Calculated properties

[r²SCAN] Ge₃PbC₄ (space group Pm): formation energy per atom = 0.91 eV per atom
[GGA-PBEsol] In₂PAs (space group R3m), biaxially strained by +3% in the (0001) plane: lowest optical-branch frequency at the BZ center (negative for an imaginary mode) = 37.23 cm^-1
[vdW-DF-cx] TiNb₂C₂ (space group R3̄m): volume = 12.3 Å3/atom
[MACE-MPA-0 (machine-learned potential)] NaCa2InBr6 (space group R3): single-crystal elastic constant C44 = 10.29 GPa, Poisson's ratio (Hill) = 0.331, v_L (polycrystal) = 3.013 km s⁻¹, polycrystalline shear wave velocity = 1.515 km s⁻¹, Debye temperature from elastic wave velocities = 155.4 K
[BEEF-vdW] Zr₂SiAsTe₂ (space group P4̄m2): volume = 24.2 Å3/atom
[r2SCAN-L] HgSbP (space group Cm), +1.6% axial strain in the [010] direction: N(E) within ~0.2 eV of E_F = 0.103 states/eV per atom
[LDA] rocksalt strontium monoselenide: bulk modulus B_0 = 50 GPa; vs measured: bulk modulus = 43 GPa (rock-salt)
[HSE] MgCu₂GeSe₄ (space group I4̄2m), uniaxially strained by +3% along [001], zero transverse strain: theoretical smallest direct gap = 1.187 eV, elastic strain energy = 4.296 meV atom⁻¹, σ_uniaxial (tensile > 0) = 2.186 GPa